DFT results

When an In-on-Si substitution in 4H-silicon carbide (energetically preferred configuration in each charge state) is calculated with DD-r²SCAN (remark: not checked against measurements), the lowest principal value of the elastic dipole (positive if it expands the crystal) (charge 0) is 10.2 eV, the middle principal value of the elastic dipole (positive if it expands the crystal) (charge 0) is 17.4 eV and the highest principal value of the elastic dipole (positive if it expands the crystal) (charge 0) is 17.7 eV.
We ran DD-r²SCAN on B on Si's site next to interstitial Na in diamond cubic Si (space group Fd-3m) (in its lowest form at each charge) and found that its lowest principal value of the elastic dipole (positive if it expands the crystal) (charge 0) is -2.8 eV, its middle principal value of the elastic dipole (positive if it expands the crystal) (charge 0) is -0.4 eV and its highest principal value of the elastic dipole (positive if it expands the crystal) (charge 0) is -0.4 eV.
When an Al–vacancy defect pair (Al$_\text{Hf}$–V$_\text{O}$) in HZO (space group Pc, monoclinic) (ordered alloy, lowest-energy configuration for each charge state) is calculated with HSE06 (remark: not checked against measurements), the lowest principal value of the elastic dipole (positive if it expands the crystal) (charge -1, Fermi level at the valence band top) is -13.8 eV, the middle principal value of the elastic dipole (positive if it expands the crystal) (charge -1, Fermi level at the valence band top) is -10.0 eV and the highest principal value of the elastic dipole (positive if it expands the crystal) (charge -1, Fermi level at the valence band top) is -0.2 eV.
We ran r²SCAN on N on O's site next to interstitial H in rutile GeO2 (space group P42/mnm) (in its lowest form at each charge) (remark: not checked against measurements) and found that its lowest principal value of the elastic dipole (positive if it expands the crystal) (charge 0) is 2.7 eV, its middle principal value of the elastic dipole (positive if it expands the crystal) (charge 0) is 5.2 eV and its highest principal value of the elastic dipole (positive if it expands the crystal) (charge 0) is 7.8 eV.
When a substitutional Ga dopant in alpha-titanium (space group P6$_{3}$/mmc, hexagonal) is calculated with r²SCAN (remark: the same calculation in PBEsol missed its lab check), the lowest principal value of the elastic dipole (positive if it expands the crystal) is -3.3 eV, the middle principal value of the elastic dipole (positive if it expands the crystal) is -3.3 eV and the highest principal value of the elastic dipole (positive if it expands the crystal) is -1.9 eV.
When a Mg-on-Zr substitution in monoclinic zirconium oxide (space group P2$_{1}$/c, monoclinic) (energetically preferred configuration in each charge state) is calculated with DD-r²SCAN (remark: not checked against measurements), the lowest principal value of the elastic dipole (positive if it expands the crystal) (charge -2, Fermi level at the valence band top) is -2.9 eV, the middle principal value of the elastic dipole (positive if it expands the crystal) (charge -2, Fermi level at the valence band top) is -0.8 eV and the highest principal value of the elastic dipole (positive if it expands the crystal) (charge -2, Fermi level at the valence band top) is 7.2 eV.
We ran DD-r²SCAN on Ge on N's site in wurtzite GaN (space group P63mc) (in its lowest form at each charge) (remark: not checked against measurements) and found that its lowest principal value of the elastic dipole (positive if it expands the crystal) (charge +1, Fermi level at the valence band top) is 20.5 eV, its middle principal value of the elastic dipole (positive if it expands the crystal) (charge +1, Fermi level at the valence band top) is 20.5 eV and its highest principal value of the elastic dipole (positive if it expands the crystal) (charge +1, Fermi level at the valence band top) is 27.6 eV.
When a C–Si defect pair (C$_\text{O}$–Si$_\text{Hf}$) in polar orthorhombic hafnium dioxide (space group Pca2$_{1}$, orthorhombic) (energetically preferred configuration in each charge state) is calculated with DD-r²SCAN (remark: the supercell may bias an open shell's anisotropy; not checked against measurements), the lowest principal value of the elastic dipole (positive if it expands the crystal) (charge +1, Fermi level at the valence band top) is -12.4 eV, the middle principal value of the elastic dipole (positive if it expands the crystal) (charge +1, Fermi level at the valence band top) is 0.0 eV and the highest principal value of the elastic dipole (positive if it expands the crystal) (charge +1, Fermi level at the valence band top) is 8.5 eV.
We ran DD-r²SCAN on a Sn–F defect pair (Sn$_\text{Ga}$–F$_\text{i}$) in IGZO (space group P2/m, monoclinic) (cation-ordered structure, lowest-energy configuration for each charge state) (remark: the supercell may bias an open shell's anisotropy; not checked against measurements) and found that its lowest principal value of the elastic dipole (positive if it expands the crystal) (charge +1, Fermi level at the valence band top) is 19.7 eV, its middle principal value of the elastic dipole (positive if it expands the crystal) (charge +1, Fermi level at the valence band top) is 21.4 eV and its highest principal value of the elastic dipole (positive if it expands the crystal) (charge +1, Fermi level at the valence band top) is 24.4 eV.
We ran DD-r²SCAN on Ag on Al's site in alpha-Al2O3 (space group R-3c) (in its lowest form at each charge) (remark: the supercell may bias an open shell's anisotropy; not checked against measurements) and found that its lowest principal value of the elastic dipole (positive if it expands the crystal) (charge -1, Fermi level at the valence band top) is 11.5 eV, its middle principal value of the elastic dipole (positive if it expands the crystal) (charge -1, Fermi level at the valence band top) is 21.9 eV and its highest principal value of the elastic dipole (positive if it expands the crystal) (charge -1, Fermi level at the valence band top) is 27.2 eV.
We ran HSE06 on interstitial Si in CuAu-I ordered InGaAs2 (space group P-4m2) (an ordered alloy, in the lowest form on its migration path) (remark: a rival form or path lies close; not checked against measurements) and found that its lowest principal value of the elastic dipole (positive if it expands the crystal) (charge +2, Fermi level at the valence band top) is 7.7 eV, its middle principal value of the elastic dipole (positive if it expands the crystal) (charge +2, Fermi level at the valence band top) is 12.2 eV and its highest principal value of the elastic dipole (positive if it expands the crystal) (charge +2, Fermi level at the valence band top) is 12.2 eV.
We ran HSEsol on an In-on-Sn substitution in tetragonal rutile stannic oxide (energetically preferred configuration in each charge state) (remark: not checked against measurements) and found that its lowest principal value of the elastic dipole (positive if it expands the crystal) (charge -1, Fermi level at the valence band top) is 4.2 eV, its middle principal value of the elastic dipole (positive if it expands the crystal) (charge -1, Fermi level at the valence band top) is 7.0 eV and its highest principal value of the elastic dipole (positive if it expands the crystal) (charge -1, Fermi level at the valence band top) is 8.2 eV.
When a Pt-on-Ga substitution in beta-gallia (space group C2/m, monoclinic) (energetically preferred configuration in each charge state) is calculated with DD-r²SCAN (remark: not checked against measurements), the lowest principal value of the elastic dipole (positive if it expands the crystal) (charge -1, Fermi level at the valence band top) is 7.2 eV, the middle principal value of the elastic dipole (positive if it expands the crystal) (charge -1, Fermi level at the valence band top) is 9.5 eV and the highest principal value of the elastic dipole (positive if it expands the crystal) (charge -1, Fermi level at the valence band top) is 19.3 eV.
We ran RPBE on a B–vacancy defect pair (B$_\text{Si}$–V$_\text{Si}$) in MnP-type nickel monosilicide (most stable configuration on the diffusion path) (remark: a rival form or path lies close; not checked against measurements) and found that its lowest principal value of the elastic dipole (positive if it expands the crystal) is -17.0 eV, its middle principal value of the elastic dipole (positive if it expands the crystal) is -11.7 eV and its highest principal value of the elastic dipole (positive if it expands the crystal) is -5.5 eV.
We ran HSE06 on Ti on C's site in C (space group Fd-3m) (in its lowest form at each charge) and found that its lowest principal value of the elastic dipole (positive if it expands the crystal) (charge +1, Fermi level at the valence band top) is 14.7 eV, its middle principal value of the elastic dipole (positive if it expands the crystal) (charge +1, Fermi level at the valence band top) is 37.8 eV and its highest principal value of the elastic dipole (positive if it expands the crystal) (charge +1, Fermi level at the valence band top) is 45.4 eV.
When Se on O's site in alpha-quartz SiO2 (space group P3221) (in its lowest form at each charge) is calculated with HSE06 (remark: the supercell may bias an open shell's anisotropy; not checked against measurements), the lowest principal value of the elastic dipole (positive if it expands the crystal) (charge +1, Fermi level at the valence band top) is 0.1 eV, the middle principal value of the elastic dipole (positive if it expands the crystal) (charge +1, Fermi level at the valence band top) is 2.3 eV and the highest principal value of the elastic dipole (positive if it expands the crystal) (charge +1, Fermi level at the valence band top) is 9.3 eV.
We ran HSEsol on N on O's site next to N on O's site in wurtzite ZnO (space group P63mc) (in its lowest form at each charge) (remark: not checked against measurements) and found that its lowest principal value of the elastic dipole (positive if it expands the crystal) (charge -1, Fermi level at the valence band top) is -2.1 eV, its middle principal value of the elastic dipole (positive if it expands the crystal) (charge -1, Fermi level at the valence band top) is 1.5 eV and its highest principal value of the elastic dipole (positive if it expands the crystal) (charge -1, Fermi level at the valence band top) is 2.6 eV.
We ran r²SCAN on a P-on-Si substitution in α-molybdenum disilicide (space group I4/mmm, tetragonal) (remark: not checked against measurements) and found that its lowest principal value of the elastic dipole (positive if it expands the crystal) is -3.8 eV, its middle principal value of the elastic dipole (positive if it expands the crystal) is 0.6 eV and its highest principal value of the elastic dipole (positive if it expands the crystal) is 0.6 eV.
When interstitial Br in β-Si3N4 (space group P63/m) (in the lowest form on its migration path) is calculated with HSE06 (remark: not checked against measurements), the lowest principal value of the elastic dipole (positive if it expands the crystal) (charge +1, Fermi level at the valence band top) is 3.1 eV, the middle principal value of the elastic dipole (positive if it expands the crystal) (charge +1, Fermi level at the valence band top) is 10.0 eV and the highest principal value of the elastic dipole (positive if it expands the crystal) (charge +1, Fermi level at the valence band top) is 19.5 eV.
When a Si vacancy in hafnium orthosilicate (space group I4$_{1}$/amd, tetragonal) (energetically preferred configuration in each charge state) is calculated with r²SCAN (remark: the supercell may bias an open shell's anisotropy; not checked against measurements), the lowest principal value of the elastic dipole (positive if it expands the crystal) (charge -1, Fermi level at the valence band top) is -4.0 eV, the middle principal value of the elastic dipole (positive if it expands the crystal) (charge -1, Fermi level at the valence band top) is 6.5 eV and the highest principal value of the elastic dipole (positive if it expands the crystal) (charge -1, Fermi level at the valence band top) is 11.9 eV.
When an interstitial P atom in hexagonal lanthanum(III) oxide (space group P$\bar{3}$m1, trigonal) (most stable configuration on the diffusion path) is calculated with HSE06 (remark: not checked against measurements), the lowest principal value of the elastic dipole (positive if it expands the crystal) (charge -1, Fermi level at the valence band top) is 19.1 eV, the middle principal value of the elastic dipole (positive if it expands the crystal) (charge -1, Fermi level at the valence band top) is 25.7 eV and the highest principal value of the elastic dipole (positive if it expands the crystal) (charge -1, Fermi level at the valence band top) is 25.7 eV.
When interstitial B in zinc-blende SiGe (space group F-43m) (an ordered alloy, in its lowest form at each charge) is calculated with HSE06 (remark: not checked against measurements), the lowest principal value of the elastic dipole (positive if it expands the crystal) (charge -1, Fermi level at the valence band top) is -7.3 eV, the middle principal value of the elastic dipole (positive if it expands the crystal) (charge -1, Fermi level at the valence band top) is -5.8 eV and the highest principal value of the elastic dipole (positive if it expands the crystal) (charge -1, Fermi level at the valence band top) is 16.6 eV.
We ran RPBE on a substitutional Pd dopant in hcp cobalt (space group P6$_{3}$/mmc, hexagonal) (remark: this method missed its lab check) and found that its lowest principal value of the elastic dipole (positive if it expands the crystal) is 6.1 eV, its middle principal value of the elastic dipole (positive if it expands the crystal) is 6.9 eV and its highest principal value of the elastic dipole (positive if it expands the crystal) is 6.9 eV.
When a Co vacancy in ε-cobalt monosilicide is calculated with r²SCAN (remark: not checked against measurements), the lowest principal value of the elastic dipole (positive if it expands the crystal) is -4.3 eV, the middle principal value of the elastic dipole (positive if it expands the crystal) is -4.3 eV and the highest principal value of the elastic dipole (positive if it expands the crystal) is -3.4 eV.
We ran PBEsol on an interstitial C atom in cubic scandium(III) oxide (most stable configuration on the diffusion path) (remark: a rival form or path lies close; not checked against measurements) and found that its lowest principal value of the elastic dipole (positive if it expands the crystal) (charge +4, Fermi level at the valence band top) is 15.3 eV, its middle principal value of the elastic dipole (positive if it expands the crystal) (charge +4, Fermi level at the valence band top) is 20.0 eV and its highest principal value of the elastic dipole (positive if it expands the crystal) (charge +4, Fermi level at the valence band top) is 22.2 eV.
When a Zn–vacancy defect pair (Zn$_\text{Al}$–V$_\text{N}$) in aluminum nitride (energetically preferred configuration in each charge state) is calculated with r²SCAN (remark: not checked against measurements), the lowest principal value of the elastic dipole (positive if it expands the crystal) (charge +2, Fermi level at the valence band top) is 6.7 eV, the middle principal value of the elastic dipole (positive if it expands the crystal) (charge +2, Fermi level at the valence band top) is 9.1 eV and the highest principal value of the elastic dipole (positive if it expands the crystal) (charge +2, Fermi level at the valence band top) is 22.7 eV.
We ran r²SCAN on an interstitial B atom in anatase titania (most stable configuration on the diffusion path) (remark: not checked against measurements) and found that its lowest principal value of the elastic dipole (positive if it expands the crystal) (charge +3, Fermi level at the valence band top) is 9.1 eV, its middle principal value of the elastic dipole (positive if it expands the crystal) (charge +3, Fermi level at the valence band top) is 10.9 eV and its highest principal value of the elastic dipole (positive if it expands the crystal) (charge +3, Fermi level at the valence band top) is 11.3 eV.
When an O–Si defect pair (O$_\text{P}$–Si$_\text{Ga}$) in gallium(III) phosphide (energetically preferred configuration in each charge state) is calculated with DD-r²SCAN (remark: the pair may not be bound; not checked against measurements), the lowest principal value of the elastic dipole (positive if it expands the crystal) (charge +2, Fermi level at the valence band top) is -8.1 eV, the middle principal value of the elastic dipole (positive if it expands the crystal) (charge +2, Fermi level at the valence band top) is 1.4 eV and the highest principal value of the elastic dipole (positive if it expands the crystal) (charge +2, Fermi level at the valence band top) is 1.9 eV.